Calculated properties

MoWN2 (P-3m1), -3.6% uniaxial strain along [0001] by PET-OMAD-S (machine-learned potential) → energy difference ΔE with respect to the unstrained lattice 21.80 meV atom⁻¹, σ (uniaxial, tension positive) -20.15 GPa
LiVO2 (#141), +2.4% strain along [110], no Poisson relaxation by MACE-MPA-0 (machine-learned potential) → energy difference ΔE with respect to the unstrained lattice 2.216 meV atom⁻¹, σ (uniaxial, tension positive) 2.907 GPa
ordered GaTe0.25Se0.75 (#164), shear strain of +4.5% between the [11-20] and [0001] directions by PET-MAD-S 1.6+D3(BJ) (machine-learned potential) → energy difference ΔE with respect to the unstrained lattice 1.540 meV atom⁻¹, shearing stress (τ) 0.341 GPa
WO3 (Pm-3m), -1.2% uniaxial strain along [111] by MACE-MPA-0 (machine-learned potential) → energy difference ΔE with respect to the unstrained lattice 1.101 meV atom⁻¹, σ (uniaxial, tension positive) -2.006 GPa
CaIn2 (#194), under biaxial strain of +0.5% in the (10-10) plane by PET-OMat-S (machine-learned potential) → energy difference ΔE with respect to the unstrained lattice 0.303 meV atom⁻¹, average of the two in-plane principal stresses (tension taken as positive) 0.349 GPa
FeAs4 (C2/c), +1.5% biaxial strain in the (100) plane by SevenNet-l3i5 (machine-learned potential) → energy difference ΔE with respect to the unstrained lattice 3.452 meV atom⁻¹, average of the two in-plane principal stresses (tension taken as positive) 1.964 GPa
aluminium (Al), under biaxial strain of +2% in the (001) plane by DFT (r2SCAN) (remark: doubtful) → energy difference ΔE with respect to the unstrained lattice 8.319 meV atom⁻¹
CoNi2Si6 (#71), under biaxial strain of +3% in the (001) plane by PET-OMat-S (machine-learned potential) → energy difference ΔE with respect to the unstrained lattice 15.30 meV atom⁻¹, average of the two in-plane principal stresses (tension taken as positive) 6.218 GPa
rutile TiO2 (P42/mnm), +1.5% biaxial strain in the (001) plane by DFT (PBEsol) → energy difference ΔE with respect to the unstrained lattice 5.137 meV atom⁻¹, average of the two in-plane principal stresses (tension taken as positive) 5.196 GPa
PtNiAl2 (P4/mmm), +3.38% shear strain between [010] and [001] by CHGNet 0.3.0 (machine-learned potential) → energy difference ΔE with respect to the unstrained lattice 2.591 meV atom⁻¹, shearing stress (τ) 1.876 GPa
NbCoSn half-Heusler, under biaxial strain of -1.5% in the (001) plane by DFT (PBEsol) → energy difference ΔE with respect to the unstrained lattice 9.218 meV atom⁻¹, average of the two in-plane principal stresses (tension taken as positive) -5.650 GPa
ordered Sc0.25Al0.75N (#8), under biaxial strain of +2% in the (100) plane by PET-OMat-S (machine-learned potential) → energy difference ΔE with respect to the unstrained lattice 8.762 meV atom⁻¹, average of the two in-plane principal stresses (tension taken as positive) 5.783 GPa
WSSe, atomically thin sheet, ε_biax = +1.5% in plane by Stillinger-Weber (force field) → energy difference ΔE with respect to the unstrained lattice 6.191 meV atom⁻¹, average in-plane stress (tensile positive) 2.142 N/m
ordered TiGe0.25Si1.75 (#5), uniaxial [001] strain of +1% by DFT (PBEsol) → energy difference ΔE with respect to the unstrained lattice 1.184 meV atom⁻¹, σ (uniaxial, tension positive) 2.861 GPa
ordered Sn0.5Ge0.5 (#119), uniaxial [110] strain of -1% by GFN1-xTB (tight binding) → energy difference ΔE with respect to the unstrained lattice 0.775 meV atom⁻¹, σ (uniaxial, tension positive) -1.218 GPa
monoclinic indium(II) selenide, under biaxial strain of +2.25% in the (010) plane by DFT (LDA) → energy difference ΔE with respect to the unstrained lattice 6.326 meV atom⁻¹, average of the two in-plane principal stresses (tension taken as positive) 2.005 GPa
Co2AuCu3Sn6 (#149), uniaxial [11-20] strain of +1.2% by DFT (PBEsol) (remark: doubtful) → energy difference ΔE with respect to the unstrained lattice 0.700 meV atom⁻¹
ordered Mg0.5Zn0.5SiN2 (#7), +2% biaxial (001) strain at constant perpendicular cell length by PET-MAD-S 1.6+D3(BJ) (machine-learned potential) → energy difference ΔE with respect to the unstrained lattice 10.92 meV atom⁻¹, average of the two in-plane principal stresses (tension taken as positive) 8.197 GPa
NaAgSe (#129), under biaxial strain of +1.5% in the (001) plane by MACE-MPA-0 (machine-learned potential) → energy difference ΔE with respect to the unstrained lattice 1.491 meV atom⁻¹, average of the two in-plane principal stresses (tension taken as positive) 0.682 GPa
Ga8Se5S3 (P3m1), -4.5% biaxial strain in the (0001) plane by MACE-MPA-0+D3(BJ) (machine-learned potential) → energy difference ΔE with respect to the unstrained lattice 45.17 meV atom⁻¹, average of the two in-plane principal stresses (tension taken as positive) -7.359 GPa
ordered Ba0.5Sr0.5TiO3 (#25), under biaxial strain of -0.5% in the (100) plane by PET-OMat-S+D3(BJ) (machine-learned potential) (remark: doubtful: the cells may differ in a second way, such as a distortion that only some of them made, so their differences needn't come from the stated change) → energy difference ΔE with respect to the unstrained lattice -0.203 meV atom⁻¹, average of the two in-plane principal stresses (tension taken as positive) -0.473 GPa
ordered Cd0.25Hg0.5Zn0.25Te (#25), uniaxial [001] strain of +1.2% by DFT (PBE) → energy difference ΔE with respect to the unstrained lattice 0.373 meV atom⁻¹, σ (uniaxial, tension positive) 0.310 GPa
SnPtSe4, sheet, +1.2% biaxial strain in its plane by DFT (PBE) → energy difference ΔE with respect to the unstrained lattice 3.099 meV atom⁻¹, average in-plane stress (tensile positive) 0.961 N/m
ordered ScIn0.5Ga0.5O3 (#146), uniaxial [11-20] strain of -1.5% by MACE-MPA-0 (machine-learned potential) → energy difference ΔE with respect to the unstrained lattice 1.677 meV atom⁻¹, σ (uniaxial, tension positive) -2.961 GPa
Sc3TaO7 (#20), +1.6% biaxial (010) strain at constant perpendicular cell length by MACE-MPA-0+D3(BJ) (machine-learned potential) → energy difference ΔE with respect to the unstrained lattice 7.084 meV atom⁻¹, average of the two in-plane principal stresses (tension taken as positive) 5.822 GPa
t-hafnium(IV) oxide, shear strain of +4.5% between the [001] and [100] directions by PET-OMat-S (machine-learned potential) → energy difference ΔE with respect to the unstrained lattice 0.718 meV atom⁻¹, shearing stress (τ) 0.392 GPa
NiTa2 (Fm-3m), +1.6% uniaxial strain along [001], other dimensions held by PET-OMAD-S (machine-learned potential) → energy difference ΔE with respect to the unstrained lattice 2.589 meV atom⁻¹, σ (uniaxial, tension positive) 3.030 GPa
NiAl7 (#65), uniaxial [100] strain of -1% by EAM (force field) → energy difference ΔE with respect to the unstrained lattice 0.444 meV atom⁻¹, σ (uniaxial, tension positive) -0.923 GPa
Pb4SnSe5 (I4/mmm), +0.8% uniaxial strain along [001] by DFT (PBE) → energy difference ΔE with respect to the unstrained lattice 0.634 meV atom⁻¹, σ (uniaxial, tension positive) 0.867 GPa
h-MgO (P63/mmc), +0.75% uniaxial strain along [0001] by MACE-MPA-0 (machine-learned potential) → energy difference ΔE with respect to the unstrained lattice 0.403 meV atom⁻¹, σ (uniaxial, tension positive) 1.506 GPa
LiMg2 (#194), uniaxial [0001] strain of +1% by DFT (PBEsol) → energy difference ΔE with respect to the unstrained lattice 0.491 meV atom⁻¹, σ (uniaxial, tension positive) 0.743 GPa
ordered CdTe0.5Se0.5 (#8), +3% strain along [010], no Poisson relaxation by PET-MAD-S 1.6 (machine-learned potential) → energy difference ΔE with respect to the unstrained lattice 5.196 meV atom⁻¹, σ (uniaxial, tension positive) 1.721 GPa